Computed values

Compound  System  Theory  Remark  Harmonic wavenumber of the band's lowest mode [cm-1]  Harmonic wavenumber of the band's highest mode [cm-1]
Q³ α-cristobalite SiO2(101) surface (4.9 SiOH nm⁻²)  band of the O-H stretch of weakly hydrogen-bonded OH bonded to Si (2 modes per cell) at the reacting site before the step O-Ru(C5H5)* + HCOOH → O-Ru(O2CH)* + CpH (earlier: RuCp2 binds at O-H and loses Cp as CpH), 1.6 nm² surface cell  r2SCAN+rVV10  such values missed their lab check in r2SCAN+rVV10  3678  3683